{"formula": "Rb2DyAcSe4", "sg": "P2/m", "xc": "r2SCAN+rVV10", "remark": "4f levels left out", "calculated least direct gap [eV]": 2.47}
{"formula": "Mn-Rh-Pt compound MnRhPt₂", "sg": "No. 123", "xc": "DFT-r2SCAN", "net magnetic moment [μB per atom]": 0.00}
{"formula": "AlB2-type hafnium diboride", "experimental value": "formation enthalpy = -336.6 kJ/mol (hexagonal, 298 K)", "xc": "DFT-r2SCAN", "formation energy [eV per atom]": -1.07}
{"formula": "calcium rhodium gold silicide CaRhAuSi₂", "sg": "No. 119", "xc": "DFT-r2SCAN", "electrons per atom (filled shells, Rh 4d)": 8.5, "band centre from the Fermi level (filled shells, Rh 4d) [eV]": -2.83, "electrons per atom (filled shells, Au 5d)": 9.6, "band centre from the Fermi level (filled shells, Au 5d) [eV]": -6.06, "electrons per atom (filled shells, Si 3p)": 3.2, "band centre from the Fermi level (filled shells, Si 3p) [eV]": -3.89}
{"formula": "Sc-Ni-Zn compound Sc₅NiZn₄", "sg": "No. 123", "xc": "DFT-r2SCAN", "mean interband ε2 from 800 to 2500 nm": 14}
{"formula": "C₈H₁₂N₆O₇", "sg": "No. 4", "xc": "r2SCAN+rVV10", "hole mass (along b) [m_e]": 9.5}
{"formula": "lanthanum iron oxide La₃FeO₆", "sg": "No. 36", "xc": "r2SCAN+U", "calculated least direct gap [eV]": 3.64}
{"formula": "manganese platinum antimonide MnPtSb", "sg": "No. 216", "xc": "DFT-r2SCAN", "electrons per atom (filled shells, Sb 5p)": 3.7, "band centre from the Fermi level (filled shells, Sb 5p) [eV]": -3.93}